Computed values

Calculations on the band of the Si-O stretch of O bonded to Hf and Si (mixed with the Hf-O stretch of O bonded to Hf and Si; one mode per cell) at the reacting site before the step O-Hf(OMe)3* → O-HfH(OMe)2* + H2C=O (earlier: Hf(OMe)4 monomer binds at O-H and loses OMe as MeOH) on OH-terminated α-cristobalite SiO2(101) with 4.9 single Si-OH groups per nm² (simulation cell of 1.6 nm²) with rev-vdW-DF2 (remark: such values missed their lab check in r2SCAN+rVV10) yield a wave number (harmonic) of 1009 cm-1.